Calculations on the decomposition of surface-bound CCOH to surface-bound CCO and hydrogen adatom on Ru(0001) with rev-vdW-DF2 (remark: not checked against measurements) yield a surface reaction energy ΔE, each adsorbate in its own cell of -0.63 eV.
Calculations on the decomposition of surface-bound CH₃NCH to surface-bound CH₃NC and hydrogen adatom on Mo(111) with RPBE//rev-vdW-DF2 (remark: not checked against measurements) yield a surface reaction energy ΔE, each adsorbate in its own cell of -0.42 eV.
With r²SCAN on r²SCAN+rVV10 geometries, we obtain for the reaction Si-C + HBr → Si-Br + H-C of one molecule with one Si-C bond in amorphous SiCN:H with a hydrogen content of 39 at.% (simulation cell Si₃₆N₂₂C₂₈H₅₄) (representative scissile bond of 1.89 Å, attacked Si center bearing 3 N and 1 C, departing C bearing 2 H and 2 Si, angled 107°, 110° and 115° from that bond) (remark: the same calculation in r2SCAN+rVV10 missed its lab check on reaction energies; the glass is a bond-switching model; the molecule splits at another bond first) a net reaction energy E_rxn (reference: molecule in vacuum and empty glass matrix, negative values favorable) of 1.04 eV.
With optB88-vdW//r²SCAN+rVV10, we obtain for the reaction O-H* + RuO4 → O-RuO3(OH)* at a full inhibitor layer of butanoic acid (bound by nPrCOOH + OH* → C4H7O2* + H2O; 3.4 per nm²) on non-crystalline SiO₂ with 4.1 surface OH groups per square nanometer (1.45 nm² of surface per supercell) (remark: not checked against measurements; one patch of a glass that a learned potential made; the slab has a lower form) a ΔE, separated reactants → adsorbed products of 1.21 eV.
Calculations on the reaction [C2H2N3]* + HfCl4 → Cl* + [C2H2N3]HfCl3* at a full inhibitor layer of 1,2,4-triazole (bound by triazole → C2H2N3* + ½ H2; 5.4 per nm²) on bare Cu(111) (1.48 nm² cell) with rev-vdW-DF2//r²SCAN+rVV10 (remark: not checked against measurements) yield a ΔE, separated reactants → adsorbed products of -0.84 eV.
With ωB97M-V//r²SCAN+rVV10, we obtain for the ligand transfer F* + Si(CH3)4 → CH3* + SiF(CH3)3, which hands CH3 to a top Zr atom (originally bonded to 5 F and 3 O) on F-covered monoclinic ZrO₂(-111), 18.0 F atoms/nm² (periodic surface cell, 1.33 nm² in area) (remark: not checked against measurements; other bonds change too; the product has a lower form; the starting site has a lower form; the surface is metastable, as it has a lower form) a ΔE_rxn (separated reactants → separated products) of 1.36 eV and an E_des of the gaseous product of 1.32 eV.
Calculations on the decomposition of surface-bound CH₂NH to surface-bound CHNH and hydrogen adatom on Co(0001) with RPBE//rev-vdW-DF2 (remark: not checked against measurements) yield a surface reaction energy ΔE, each adsorbate in its own cell of -0.19 eV.
With r²SCAN+rVV10//rev-vdW-DF2, we obtain for the reaction Ti(N(CH3)2)2N* → Ti(N(CH3)2)2* + N* on N/Ti-terminated TiN(100) (remark: this method puts whole depositions too far uphill) a surface reaction energy ΔE, each adsorbate in its own cell of 3.07 eV.
Calculations on H₂* dissociation to 2 H* on Rh(111) pre-covered with 4.0 Cl atoms/nm² (slab area 1.01 × 10⁻¹⁴ cm² per cell) with RPBE//rev-vdW-DF2 (remark: not checked against measurements) yield a surface reaction energy ΔE, each adsorbate in its own cell of -0.31 eV.
Calculations on the reaction H* + H* → H2(g) (recombinative desorption) at the two atoms of one dimer (Ge-H and Ge-H) on otherwise Cl-covered Si(001)-2×1 (2.36 nm² cell) with HSE06-D3(BJ)//r²SCAN+rVV10 (remark: not checked against measurements) yield an energy of reaction to the separated products of 1.55 eV, a reaction energy to the adsorbed products, before desorption of 1.39 eV and a product desorption energy of 0.16 eV.
Calculations on the reaction [C2H5O]* + Hf(NMe2)4 → NMe2* + [C2H5O]Hf(NMe2)3 (Hf(NMe2)4 = tetrakis(dimethylamido)hafnium) at a full inhibitor layer of ethanol (bound by EtOH + OH* → C2H5O* + H2O; 4.7 per nm²) on non-crystalline Ta₂O₅ with 4.7 surface OH groups per square nanometer (1.27 nm² of surface per supercell) with HSE06-D3(BJ)//r²SCAN+rVV10 (remark: not checked against measurements; one patch of a glass that a learned potential made; the slab has a lower form) yield a ΔE_rxn (separated reactants → separated products) of -0.23 eV.
Calculations on the reaction B2H6 → B2H5* + H* (opening one of the surface's Si-Si bonds) on Si(100)-(2×1), with one Cl on each dimer atom (1.18 nm² cell) with HSE06-D3(BJ)//r²SCAN+rVV10 (remark: not checked against measurements) yield a ΔE, separated reactants → adsorbed products of 0.89 eV.
Calculations on the reaction [CH3][N]1[SiH]2[N]([CH3])[C]12[CH3]* → cyclo[C(CH3)N(CH3)SiHN(CH3)]* on Ir(111) with RPBE//rev-vdW-DF2 (remark: not checked against measurements; a pose with a barely broken bond is lower) yield a surface reaction energy ΔE, each adsorbate in its own cell of -0.53 eV.
With RPBE//rev-vdW-DF2, we obtain for Al(CH₃CH(CH₂)CH₃)F(ads) → Al(CH₃CH(CH₂)CH₃)(ads) + F(ads) on γ-TiAl(110) (Al termination) (remark: this method puts whole depositions too far uphill) a surface reaction energy ΔE, each adsorbate in its own cell of 0.31 eV.
With r²SCAN+rVV10//rev-vdW-DF2, we obtain for the reaction Si2H6* → 2 SiH3* on Si-terminated Mo3Si(110) (remark: not checked against measurements; an adsorbate has partly split) a surface reaction energy ΔE, each adsorbate in its own cell of -0.89 eV.
With RPBE//rev-vdW-DF2, we obtain for the decomposition of surface-bound Al(CH₃)F to surface-bound Al(CH₃) and fluorine adatom on W(110) (remark: this method puts whole depositions too far uphill) a surface reaction energy ΔE, each adsorbate in its own cell of 0.24 eV.
With RPBE//rev-vdW-DF2, we obtain for the surface reaction Al(CH₃)₂Cl_ads → Al(CH₃)Cl_ads + CH₃_ads on RuAl(100), Al termination (remark: this method puts whole depositions too far uphill) a surface reaction energy ΔE, each adsorbate in its own cell of 0.23 eV.